First-principles data

compound & symmetry & case & method & remark & result \\
\hline
Ti(NMe2)4 adsorbed on bare W(110) & - & intact molecule, surface coverage 0.88 nm^-2 & rev-vdW-DF2 & the same calculation in r2SCAN+rVV10 missed its lab check; at best metastable, as a reacted form is lower in r2SCAN+rVV10 & Ead (negative values indicate attraction to the surface) -3.33 eV \\
α-cristobalite SiO2(101) at a single-silanol coverage of 4.9 groups/nm² & - & etch step (*O)3ZrF + HF(g) + H2O(g) → (*O)2ZrF2···*OH + H2O(g) (HF adding across the Zr-O back bond, with H2O as the proton's relay; Zr in place of the reacting Si atom), in-plane cell area of 1.63 nm² & r2SCAN+rVV10 & - & d(Zr–F) of the new bond in the product 1.96 Å; d(O–H) of the new bond in the product 0.97 Å \\
an extra Cu atom in amorphous Al3O3N & - & charge +1, mean over cells & RPA on r2SCAN's orbitals & not checked against measurements; a learned potential made the glass; from 1 of 2 cells & change from r2SCAN in the barrier to migrate 10 Å from the lowest site 0.01 eV \\
H-covered Si(001)-2×1 & - & cell's unreacted Si-H bonds (14, held in place) around the step H* + H* → H2(g) (with one atom from each of two neighbouring top atoms that aren't dimerised (SiH-H and SiH-H); each site atom also has an outer H), 2.4 nm² cell & PBEsol Born charges & not checked against measurements; the product may have lower forms; rough, from few k-points & sum of the infrared intensities of their stretching vibrations after the step, for light polarized along the surface normal 187 km/mol \\
interstitial H in amorphous InGaZnO4 (cooled at 3 K/ps) & - & mean over sites & DD-PBE0 & a learned potential made the glass; not checked against measurements; leaves out levels buried in the valence band, so may be too shallow; some of its traps are shallow in r2SCAN, and may ionise in a larger cell & filled Kohn-Sham defect level relative to the conduction band minimum (charge -1, as a hydroxyl beside two trapped electrons) -1.70 eV \\
pristine Mo(110) & - & ordered monolayer of the thiol C2H6S (R-SH → RS* + ½ H2, R = ethyl), 3.58 molecules per square nanometre, with 1 in the computational cell & BEEF-vdW on rev-vdW-DF2 geometries & this kind of calculation missed its lab check; such changes were mostly too negative & work function shift relative to the uncoated surface -1.52 eV \\
amorphous gallium-zinc oxide (1:2 Ga:Zn) & - & O vacancy (charge +1; the missing O was bonded to 4 Zn; nearest metals Zn at 1.7 Å, Zn at 2.1 Å, Zn at 2.1 Å, Zn at 2.6 Å and Zn at 3.2 Å) & r²SCAN & not checked against measurements; a learned potential made the glass; this form is never the stable one in HSE06 & standard deviation σ of the entire In, Ga and H hyperfine pattern in ESR 5.1 mT; standard deviation of the full EPR spectrum due to In, Ga and H hyperfine splittings excluding the largest-contributing nucleus 2.0 mT; normalized participation ratio of the spin density (~160-atom cell) 0.071 \\
gas-phase reaction Ti(NMe2)3(OtBu) → Ti(NMe2)3(OH) + Me2C=CH2 & - & - & PBE0-D3(BJ)//ωB97M-V & not checked against measurements & one-step enthalpic barrier at 298 K 240.8 kJ mol⁻¹ \\
GaAl7N8 & Cm & W on Al's site, an ordered alloy, on the 4b site with 4 N neighbours at a mean 1.89 Å & G0W0@r2SCAN + r2SCAN relaxation energies & spin-orbit coupling matters here, and is left out; less sure for a partly filled d or f shell; an unsure finite-size correction; the host's gap may be too narrow; not converged with the cell's size; not checked against measurements & triple donor level (+2/+3) above Ev 1.86 eV \\
near-interface H interstitial at coherently strained Al0.25Ga0.75N on GaN(0001) & - & 5.2 Å into the Al0.25Ga0.75N from interface 2, the N face, (000-1), of GaN against Al0.25Ga0.75N, bonded to 1 Ga + 1 N at charge +1, bonded to 3 Ga at charge -1 & HSE & one site in one model; this method missed its lab check & effective Hubbard correlation energy U of the defect at charge 0 -1.74 eV \\
isolated neutral C–K atom pair & - & lowest-energy state found, classical scattering from the repulsive branch, as a function of c.m. collision energy & scalar-relativistic PBE0 & not checked against measurements & cross section for momentum transfer at an energy of 100 eV 2.05 Å²; cross section for momentum transfer at an energy of 300 eV 1.12 Å²; cross section for momentum transfer at an energy of 1000 eV 0.451 Å²; cross section for momentum transfer at an energy of 3000 eV 0.174 Å² \\
Cu2O(100) with 5.6 bridging OH/nm² (model of native copper oxide) & - & reaction HfCpCl3 → Hf(C5H5)Cl2* + Cl* (with one of the surface's OH pulled off it and onto the Hf, so that the unit has no bond to the surface; HfCpCl3 = trichloro(cyclopentadienyl)hafnium), supercell area of 1.43 nm² & r2SCAN+rVV10 & this method missed its lab check on barriers; an approximate top, which may be no true saddle & saddle-point energy relative to the isolated reactants -1.31 eV \\
amorphous indium-zinc oxide (1:1 In:Zn) & - & O atom (bonded to 2 In and 2 Zn at 1.94 to 2.18 Å) (the higher in coupling of 2 such), pristine structure from quench run 2 & r2SCAN with semicore states & such values missed their lab check; a learned potential made the glass & oxygen-17 quadrupolar coupling C_Q 2.74 MHz \\
Mg-doped m-HfO2 (P21/c), 3.12 cat% Mg, with 1.56% compensating O vacancies & - & in-plane cell vectors of the polar phase's (111) plane scaled by -3% biaxial strain, own orientation of lowest energy, one special quasi-random Hf31MgO63 cell & r2SCAN+rVV10 & the monoclinic phase is strongly distorted & cell volume normalised by the number of cation sites 33.67 Å³; σin-plane, mean (+ tensile, − compressive) -5.8 GPa \\
bare Mo(110) against SiOCH (modelled by methylated amorphous SiO2 with 2.8 Si-CH3 and 1.4 OH per nm²) & - & initial uptake of bis(cyclopentadienyl)dihydridomolybdenum with no inhibitor, at 10 Pa precursor & transition-state theory on r2SCAN+rVV10 (no better than guessing on published processes) & this method missed its lab check on sticking probabilities; first steps on ideal surfaces, not a film's selectivity; one patch of a glass that a learned potential made; the slab may have a lower form; this approach missed its lab check on selectivity; uptake on Mo(110) may be too high & log10[uptake rate on Mo(110) / uptake rate on SiOCH] at 150 °C 17.6; log10[uptake rate on Mo(110) / uptake rate on SiOCH] at 250 °C 15.4; log10[uptake rate on Mo(110) / uptake rate on SiOCH] at 350 °C 13.8 \\
c-indium sesquioxide & - & Fe_{In}, In site, CN = 6 (O), d_avg = 2.18 Å, M = 3 μB (q = +2), 4 μB (q = +1), metastable at q = +1 & HISS & a lower electronic state was found; from an extrapolated curve; such barriers missed their lab check, and real ones can be far lower & classical barrier for electron capture at charge state +2 (configuration-coordinate diagram) 1.02 eV \\
amorphous Si3N4 surface with 4.3 NH2 nm⁻² and 4.3 NH nm⁻² & - & reaction [C2F3O2]* + MoO2Cl2 → Cl* + [C2F3O2]MoO2Cl at a full inhibitor layer of CF3COOH (bound by CF3COOH + NH2* → C2O2F3* + NH3; 3.4 per nm²), less one molecule per cell,, supercell area of 1.16 nm² & r2SCAN+rVV10 & one patch of a glass that a learned potential made; the slab has a lower form & Bader charge on the reacting Si atom in the transition state 3.09 e; Bader charge on the reacting O atom in the transition state -1.33 e; Bader charge on the reacting Mo atom in the transition state 2.53 e; Bader charge on the reacting Cl atom in the transition state -0.66 e \\
the reaction CH3C(CH2)CHC(CH2)CH2* + O* → CH3C(CH)CHC(CH2)CH2* + OH* on Ru(10-15) & - & - & harmonic transition-state theory on rev-vdW-DF2 & this method missed its lab check on barriers & log10 k_fwd (s⁻¹ per site, unit coverages) at 200 °C -8.2; log10 k_fwd (s⁻¹ per site, unit coverages) at 300 °C -4.6; log10 k_fwd (s⁻¹ per site, unit coverages) at 400 °C -2.0; log10(k_rev/s⁻¹) at 300 °C, per site at unit coverages -0.1 \\
fourth intermediate in the aqueous cleavage of the Si-O bond of Si(OSi(OH)3)F2-OSi(OH)3 (a cluster model of SiO2) by F⁻ & - & 3 further explicit waters, etchant at 1 mol/L, associative path; at this point: adduct & ωB97M-V/SMD//B3LYP-D4 & - & Si-O Wiberg bond order (bond to the leaving group) 0.56; IAO atomic charge at the Si centre 1.94 e; net atomic charge of the leaving O from IAO population analysis -1.04 e \\
the fourth transition state in the aqueous cleavage of the Si-N bond of Si(NHSiH3)(NH2)2-NHSiH3 (a cluster model of silicon nitride) by HF & - & 3 further explicit waters, etchant at 1 mol/L, associative path; at this point: Si-N breaks & ωB97M-V/SMD//B3LYP-D4 & - & Si-N Wiberg bond order (bond to the leaving group) 0.15; IAO atomic charge at the Si centre 1.82 e; net atomic charge of the leaving N from IAO population analysis -1.00 e \\
hexagonal palladium silicide (Pd2Si) & P-62m & structure optimized with r2SCAN & r2SCAN+SOC & - & ballistic conductance per unit area across the (0001) plane 0.479 ×10¹⁵ S/m²; ballistic conductance per unit area across the (10-10) plane 0.355 ×10¹⁵ S/m²; ballistic conductance per unit area across the (11-20) plane 0.363 ×10¹⁵ S/m²; ballistic conductance per unit area across the (10-11) plane 0.441 ×10¹⁵ S/m² \\
NiCp(NO) adsorbed on Si-terminated NiSi2(111) & - & - & rev-vdW-DF2 & - & shortest Ni–Si bond length between adsorbate and surface 2.19 Å; shortest N–Si bond length between adsorbate and surface 1.83 Å; shortest N–Ni bond length between adsorbate and surface 2.03 Å; shortest O–Si bond length between adsorbate and surface 1.73 Å; length of the longest Ni-C bond within the adsorbed species 2.17 Å; maximum C–C bond distance in the adsorbate 1.45 Å \\
tetragonal Sr2Pb3 & P4/mbm & structure optimized with r2SCAN & r2SCAN+SOC & - & Fermi velocity averaged over the Fermi surface 5.32 ×10⁵ m/s \\
oxygen interstitial (O_i) in a-In-Ga-Zn-O with In:Ga:Zn = 1:1:4 & - & q = -1, d(O–Zn) = 2.01, 2.02, 2.04 Å & r²SCAN & a learned potential made the glass; a lower form of another sort isn't counted & AIM charge q(O) of that atom -0.95 e \\
adsorbate-free CoSi2(111) cut to expose an intact Si-Co-Si sandwich layer & - & C atom (bonded to 3 H and C; one of 2 alike) of intact adsorbed AlMe2(OiPr), areal coverage of 0.91 per square nanometer & r2SCAN ΔSCF on r2SCAN+rVV10 geometries & not checked against measurements; at best metastable, as a reacted form is lower & core-level C 1s binding-energy shift (relative to C bonded to 3 H and C in gaseous AlMe2(OiPr), after adding the adsorbate-free surface's work function) -0.39 eV; initial-state part of the C 1s shift (relative to C bonded to 3 H and C in gaseous AlMe2(OiPr), after adding the adsorbate-free surface's work function) 1.22 eV; final-state (screening) part of the C 1s shift (relative to C bonded to 3 H and C in gaseous AlMe2(OiPr), after adding the adsorbate-free surface's work function) -1.61 eV \\
β-silicon carbide & - & Pt_{C}, q = +1, 1 unpaired spin, defect density 1e20 cm⁻³, without phonon-carrier scattering & r2SCAN + T-matrix and Boltzmann transport & this method missed its lab check on dopants that give free carriers; the defect's scattering is probably a little low; leaves out scattering by the defect's spin or reorientation & relative decrease in lattice thermal conductivity κL at 300 K 70 %; additional thermal resistivity at 300 K 4.5 m K/kW \\
tetragonal Au2Be & I4/mmm & - & PBEsol + Boltzmann transport & the same calculation in r2SCAN missed its lab check & phonon-limited electrical resistivity along a at 673 K 16.1 uOhm cm; ρph along the c axis at 673 K 16.5 uOhm cm; direction-averaged phonon-limited resistivity at 673 K 16.2 uOhm cm \\
the gas-phase reaction Al(CH3CH(CH3)O)(CH3)2 + Si(OOH)(OSiH3)3 → Al(OOSi(OSiH3)3)(CH3CH(CH3)O)(CH3) + CH4 & - & second reactant: a molecular model of a hydroperoxide; surface modeled: silica & transition-state theory with Eckart tunneling on PBE0-D3(BJ)//ωB97X-D3(BJ) & not checked against measurements; another of the model's groups binds in the highest saddle, which may lie too low; overstated, as the saddle lies below the reactants & decadic logarithm of the reaction rate constant in cm³ per molecule per second at 100 °C in the high-pressure limit -14.9; decadic logarithm of the reaction rate constant in cm³ per molecule per second at 200 °C in the high-pressure limit -15.8; decadic logarithm of the reaction rate constant in cm³ per molecule per second at 300 °C in the high-pressure limit -16.3; decadic logarithm of the reaction rate constant in cm³ per molecule per second at 400 °C in the high-pressure limit -16.6 \\
SiHF3* on the Ni-terminated δ-Ni2Si(100) surface (axes b < a < c) & - & - & detailed balance with unit sticking on rev-vdW-DF2 & this method missed its lab check on binding energies; some starts fell apart, so it may be short-lived & log10(k_des/s⁻¹) at 200 °C 5.6; log10(k_des/s⁻¹) at 300 °C 7.4; log10(k_des/s⁻¹) at 400 °C 8.7 \\
Zn2SnO4 & P4122 & Y on Zn's site, on the 4c site with 4 O neighbours at a mean 1.99 Å, with the pure elements as reservoirs & HSE & a hybrid suits this metal reservoir poorly; not checked against measurements & formation energy ΔEf with the Fermi level at the center of the bandgap -5.48 eV; equilibrium charge state for a mid-gap Fermi level 1 e; defect formation energy at the valence band maximum (q = +1) -7.14 eV \\
atomic Br adsorbed on bare NiSi(010), in the setting Pnma, whose b is the shortest axis & - & coverage 0.89 per nm² & r2SCAN+rVV10 & the thin slab distorts; the surface is metastable, as it has a lower form & adsorbate net charge from Bader analysis -0.69 e; adsorption-induced work function change 0.14 eV; absolute value of the Hirshfeld magnetic moment on the adsorbate 0.00 μB \\
cyclo[CH2CH2CHCHCH]* → CpH* + H* on Ir(111) & - & - & rev-vdW-DF2 & - & C–H distance in the transition state, breaking bond 1.46 Å; abs(ν_imag) at the TS, rigid slab 696 1/cm; net Bader charge on the adsorbate in the activated complex -0.01 e; ΔZPE‡ (forward) -0.13 eV \\